{"formula": "NbRuSi", "sg": "P4/nmm, No. 129", "xc": "DFT-PBEsol", "resistivity–mean free path product in the basal plane [10⁻¹⁶ Ω m²]": 9.089, "out-of-plane (c-axis) ρλ product [10⁻¹⁶ Ω m²]": 19.94, "Poisson's ratio from the Hill-averaged bulk and shear moduli": 0.322, "longitudinal wave velocity of the polycrystalline aggregate [km s⁻¹]": 6.382, "polycrystalline transverse sound velocity [km s⁻¹]": 3.269, "Debye temperature derived from elastic moduli [K]": 442.4}
{"formula": "NiCuAl₂", "sg": "P6̄m2, No. 187", "xc": "SOGGA11", "resistivity–mean free path product in the basal plane [10⁻¹⁶ Ω m²]": 10.70, "out-of-plane (c-axis) ρλ product [10⁻¹⁶ Ω m²]": 10.16}
{"formula": "TaAu₅", "sg": "P6̄2m, No. 189", "xc": "DFT-PBEsol", "resistivity–mean free path product in the basal plane [10⁻¹⁶ Ω m²]": 16.26, "out-of-plane (c-axis) ρλ product [10⁻¹⁶ Ω m²]": 17.53, "Poisson's ratio from the Hill-averaged bulk and shear moduli": 0.371, "longitudinal wave velocity of the polycrystalline aggregate [km s⁻¹]": 3.769, "polycrystalline transverse sound velocity [km s⁻¹]": 1.709, "Debye temperature derived from elastic moduli [K]": 223.5}
{"formula": "TiCu2Sn", "sg": "P4/mmm", "xc": "DFT-PBEsol", "resistivity–mean free path product in the basal plane [10⁻¹⁶ Ω m²]": 12.07, "out-of-plane (c-axis) ρλ product [10⁻¹⁶ Ω m²]": 8.595}
{"formula": "VNb₂", "sg": "I4/mmm, No. 139", "xc": "DFT-r2SCAN", "resistivity–mean free path product in the basal plane [10⁻¹⁶ Ω m²]": 4.248, "out-of-plane (c-axis) ρλ product [10⁻¹⁶ Ω m²]": 5.999}
{"formula": "Sr₂MgAu", "sg": "R3m, No. 160", "xc": "DFT-r2SCAN", "resistivity–mean free path product in the basal plane [10⁻¹⁶ Ω m²]": 18.14, "out-of-plane (c-axis) ρλ product [10⁻¹⁶ Ω m²]": 20.18}
{"formula": "MgScHf", "sg": "I4mm, No. 107", "xc": "DFT-r2SCAN", "resistivity–mean free path product in the basal plane [10⁻¹⁶ Ω m²]": 17.41, "out-of-plane (c-axis) ρλ product [10⁻¹⁶ Ω m²]": 71.76}
{"formula": "SrNi₂Si", "sg": "R3̄m, No. 166", "xc": "DFT-r2SCAN", "resistivity–mean free path product in the basal plane [10⁻¹⁶ Ω m²]": 7.247, "out-of-plane (c-axis) ρλ product [10⁻¹⁶ Ω m²]": 96.69}
{"formula": "Hf₃Cu", "sg": "P4/mmm, No. 123", "case": "constrained to the Hf₃Pd lattice", "xc": "DFT-PBEsol", "resistivity–mean free path product in the basal plane [10⁻¹⁶ Ω m²]": 10.29, "out-of-plane (c-axis) ρλ product [10⁻¹⁶ Ω m²]": 17.16}
{"formula": "Ti2NbSb", "sg": "P4/mmm", "xc": "DFT-r2SCAN", "resistivity–mean free path product in the basal plane [10⁻¹⁶ Ω m²]": 14.69, "out-of-plane (c-axis) ρλ product [10⁻¹⁶ Ω m²]": 11.43}
{"formula": "SrLaYAg", "sg": "P4mm", "xc": "DFT-r2SCAN", "resistivity–mean free path product in the basal plane [10⁻¹⁶ Ω m²]": 17.13, "out-of-plane (c-axis) ρλ product [10⁻¹⁶ Ω m²]": 37.27}
{"formula": "Ca₂AgIn", "sg": "P4/mmm, No. 123", "xc": "DFT-PBEsol", "resistivity–mean free path product in the basal plane [10⁻¹⁶ Ω m²]": 10.95, "out-of-plane (c-axis) ρλ product [10⁻¹⁶ Ω m²]": 11.96, "Poisson's ratio from the Hill-averaged bulk and shear moduli": 0.293, "longitudinal wave velocity of the polycrystalline aggregate [km s⁻¹]": 3.699, "polycrystalline transverse sound velocity [km s⁻¹]": 2.001, "Debye temperature derived from elastic moduli [K]": 225.0}
{"formula": "Hf₂InAl", "sg": "I4̄m2, No. 119", "xc": "DFT-r2SCAN", "resistivity–mean free path product in the basal plane [10⁻¹⁶ Ω m²]": 37.97, "out-of-plane (c-axis) ρλ product [10⁻¹⁶ Ω m²]": 21.87}
{"formula": "SrPdZn₃", "sg": "I4mm, No. 107", "xc": "DFT-PBEsol", "resistivity–mean free path product in the basal plane [10⁻¹⁶ Ω m²]": 10.51, "out-of-plane (c-axis) ρλ product [10⁻¹⁶ Ω m²]": 18.62, "Poisson's ratio from the Hill-averaged bulk and shear moduli": 0.389, "longitudinal wave velocity of the polycrystalline aggregate [km s⁻¹]": 3.600, "polycrystalline transverse sound velocity [km s⁻¹]": 1.536, "Debye temperature derived from elastic moduli [K]": 191.9}
{"formula": "Sc₃Al", "sg": "I4/mmm, No. 139", "case": "constrained to the Sc₃Ga lattice", "xc": "DFT-PBEsol", "resistivity–mean free path product in the basal plane [10⁻¹⁶ Ω m²]": 19.80, "out-of-plane (c-axis) ρλ product [10⁻¹⁶ Ω m²]": 12.05}
{"formula": "AgIn", "sg": "I4₁/amd, No. 141", "xc": "DFT-PBEsol", "resistivity–mean free path product in the basal plane [10⁻¹⁶ Ω m²]": 8.710, "out-of-plane (c-axis) ρλ product [10⁻¹⁶ Ω m²]": 8.750}
{"formula": "La2PdCu", "sg": "P4/mmm", "xc": "GAM", "resistivity–mean free path product in the basal plane [10⁻¹⁶ Ω m²]": 11.34, "out-of-plane (c-axis) ρλ product [10⁻¹⁶ Ω m²]": 13.70}
{"formula": "ZrCu₂Ga", "sg": "P4/mmm, No. 123", "xc": "DFT-r2SCAN", "resistivity–mean free path product in the basal plane [10⁻¹⁶ Ω m²]": 12.35, "out-of-plane (c-axis) ρλ product [10⁻¹⁶ Ω m²]": 5.510}
{"formula": "BaAgN2", "sg": "P4/mmm", "xc": "DFT-r2SCAN", "resistivity–mean free path product in the basal plane [10⁻¹⁶ Ω m²]": 10.08, "out-of-plane (c-axis) ρλ product [10⁻¹⁶ Ω m²]": 17.97}
{"formula": "ZnTi₅", "sg": "P6̄m2, No. 187", "xc": "DFT-PBEsol", "resistivity–mean free path product in the basal plane [10⁻¹⁶ Ω m²]": 11.77, "Poisson's ratio from the Hill-averaged bulk and shear moduli": 0.416, "longitudinal wave velocity of the polycrystalline aggregate [km s⁻¹]": 5.186, "polycrystalline transverse sound velocity [km s⁻¹]": 1.971, "Debye temperature derived from elastic moduli [K]": 262.1}
{"formula": "Si2CGe", "sg": "P3m1", "xc": "AM05", "resistivity–mean free path product in the basal plane [10⁻¹⁶ Ω m²]": 14.81, "out-of-plane (c-axis) ρλ product [10⁻¹⁶ Ω m²]": 40.06}
{"formula": "9R Cu", "xc": "DFT-r2SCAN", "resistivity–mean free path product in the basal plane [10⁻¹⁶ Ω m²]": 6.769, "out-of-plane (c-axis) ρλ product [10⁻¹⁶ Ω m²]": 7.031}
{"formula": "Hf2GaZn3", "sg": "R-3m", "xc": "DFT-PBEsol", "resistivity–mean free path product in the basal plane [10⁻¹⁶ Ω m²]": 12.37, "out-of-plane (c-axis) ρλ product [10⁻¹⁶ Ω m²]": 12.10, "Poisson's ratio from the Hill-averaged bulk and shear moduli": 0.248, "longitudinal wave velocity of the polycrystalline aggregate [km s⁻¹]": 4.612, "polycrystalline transverse sound velocity [km s⁻¹]": 2.668, "Debye temperature derived from elastic moduli [K]": 351.0}
{"formula": "BaAl2AgGe", "sg": "I4mm", "xc": "DFT-PBEsol", "resistivity–mean free path product in the basal plane [10⁻¹⁶ Ω m²]": 18.60, "out-of-plane (c-axis) ρλ product [10⁻¹⁶ Ω m²]": 149.4, "Poisson's ratio from the Hill-averaged bulk and shear moduli": 0.253, "longitudinal wave velocity of the polycrystalline aggregate [km s⁻¹]": 4.494, "polycrystalline transverse sound velocity [km s⁻¹]": 2.586, "Debye temperature derived from elastic moduli [K]": 304.9}